Calculated properties

r2SCAN+rVV10 gives ZrCp(NMe2)3 adsorbed on fluorinated bixbyite In2O3(111), with 3.4 bridging F per nm² (molecular adsorbate, areal density 0.56 nm⁻²) (remark: a bond of the surface opens) a Bader charge on the adsorbate (net, positive for electron loss) of 0.33 e and a change in vacuum level on adsorption of -1.09 eV.
r2SCAN+rVV10 predicts that MeOH adsorbed on α-cristobalite SiO2(101) with 4.9 NH2 per nm² (molecular adsorbate, areal density 0.61 nm⁻²) (remark: the surface is metastable, as it has a lower form) has a Bader charge on the adsorbate (net, positive for electron loss) of -0.03 e and a change in vacuum level on adsorption of 0.38 eV.
rev-vdW-DF2 predicts that IrCl(CO)3 on the Al/Ir-terminated (110) surface of IrAl at an initial C2H5 coverage of 3.9 nm⁻² (supercell area of 1.02 nm²) has a Bader charge on the adsorbate (net) of -1.34 e, a ΔΦ (after minus before adsorption) of 0.71 eV and a wavenumber of the stiffest harmonic adsorbate mode of 1993 1/cm.
r2SCAN+rVV10 gives SiMe3(NMe2) adsorbed on hydroxylated α-Al2O3(1-102), with 4.1 terminal OH and 4.1 bridging OH per nm² (coverage 0.82 per nm², intact) a Bader charge on the adsorbate (net, positive for electron loss) of 0.04 e and a change in vacuum level on adsorption of -0.20 eV.
rev-vdW-DF2 predicts that IrCl3 adsorbed on Si-terminated IrSi(011) (axes b < a < c) carrying 7.6 preadsorbed Cl per nm² (supercell area of 1.57 nm²) (remark: the layer rearranges into a higher form than its reference, and a lower one may exist; an adsorbed state may be short-lived) has a Bader charge on the adsorbate (net) of -1.04 e, a ΔΦ (after minus before adsorption) of 0.11 eV and a wavenumber of the stiffest harmonic adsorbate mode of 359 1/cm.
rev-vdW-DF2 gives SiHI2 on Mo3Si(110) with Si termination and an Cl precoverage of 4.4 per nm² (supercell area of 1.35 nm²) (remark: the layer rearranges into a higher form than its reference, and a lower one may exist) a Bader charge on the adsorbate (net) of -0.17 e, a ΔΦ (after minus before adsorption) of 0.01 eV and a wavenumber of the stiffest harmonic adsorbate mode of 2082 1/cm.
rev-vdW-DF2 gives CH3 adsorbed on Mo(110) with an Cl precoverage of 8.9 nm⁻² (supercell area of 1.12 nm²) (remark: the layer rearranges into a higher form than its reference, and a lower one may exist) a Bader charge on the adsorbate (net) of -0.41 e, a ΔΦ (after minus before adsorption) of -0.09 eV and a wavenumber of the stiffest harmonic adsorbate mode of 3012 1/cm.
rev-vdW-DF2 gives CoCp(CO)2 adsorbed on Co/Si-terminated CoSi(100) precovered with 14.1 Si per nm² (1.56 nm² cell) (remark: the surface itself rearranges) a Bader charge on the adsorbate (net) of -2.10 e, a ΔΦ (after minus before adsorption) of -0.40 eV and a wavenumber of the stiffest harmonic adsorbate mode of 3158 1/cm.
rev-vdW-DF2 predicts that HI adsorbed on Rh(111) precovered with 9.9 CO per nm² (1.01 nm² cell) (remark: the layer rearranges into a higher form than its reference, and a lower one may exist) has a Bader charge on the adsorbate (net) of 0.37 e, a ΔΦ (after minus before adsorption) of -0.38 eV and a wavenumber of the stiffest harmonic adsorbate mode of 2011 1/cm.
rev-vdW-DF2 predicts that SiH2Cl2 adsorbed on Si-terminated PtSi(011) (axes b < a < c) precovered with 4.4 PF3 per nm² (supercell area of 1.58 nm²) (remark: the layer has a lower arrangement that the search missed; the search may have missed a lower arrangement of the layer) has a Bader charge on the adsorbate (net) of 0.02 e, a ΔΦ (after minus before adsorption) of -0.14 eV and a wavenumber of the stiffest harmonic adsorbate mode of 2229 1/cm.
r2SCAN+rVV10 gives CH4 adsorbed on fluorinated MgO(111), with 13.1 bridging F per nm² (coverage 1.09 per nm², intact) a Bader charge on the adsorbate (net, positive for electron loss) of 0.01 e and a change in vacuum level on adsorption of 0.00 eV.
rev-vdW-DF2 predicts that Ru(CH3C(CH)C(CH2)CH3)(CO)3(ads) on RuAl(110) (Al/Ru termination) has a Bader charge on the adsorbate (net) of -1.95 e, a work function change upon adsorption at one adsorbate per 1.77 nm² of -0.02 eV and a wavenumber of the stiffest harmonic adsorbate mode of 3064 1/cm.
rev-vdW-DF2 predicts that CF3C(O)CHC(CF)O adsorbed on Al/Cu-terminated η2-CuAl(001) (axes b < c < a) has a Bader charge on the adsorbate (net) of -2.54 e, a work function change upon adsorption at one adsorbate per 1.48 nm² of 0.66 eV and a wavenumber of the stiffest harmonic adsorbate mode of 3132 1/cm.
r2SCAN+rVV10 gives adsorbed (CH3)3In on a bare InAs(110) surface (molecular adsorbate, areal density 0.64 nm⁻²) (remark: partly dissociated, with a bond stretched by over 18%; at best metastable, as a reacted form is lower in r2SCAN+rVV10) a Bader charge on the adsorbate (net, positive for electron loss) of 0.01 e and a change in vacuum level on adsorption of -0.39 eV.
rev-vdW-DF2 gives AlH(CH3) adsorbed on Al-terminated Al3Ta(110) precovered with 8.6 CH3O per nm² (1.4 nm² cell) (remark: the surface itself rearranges; the layer rearranges into a lower form than its reference; an adsorbed state may be short-lived; the layer has a lower arrangement that the search missed) a Bader charge on the adsorbate (net) of -0.58 e, a ΔΦ (after minus before adsorption) of 0.08 eV and a wavenumber of the stiffest harmonic adsorbate mode of 3035 1/cm.
rev-vdW-DF2 predicts that CH2 on the (111) face of iridium precovered by N,N′-dimethylacetamidinate at 2.5 per nm² (1.61 nm² cell, Me-amd: N,N'-dimethylacetamidinate) has a Bader charge on the adsorbate (net) of -0.29 e, a ΔΦ (after minus before adsorption) of -0.05 eV and a wavenumber of the stiffest harmonic adsorbate mode of 2938 1/cm.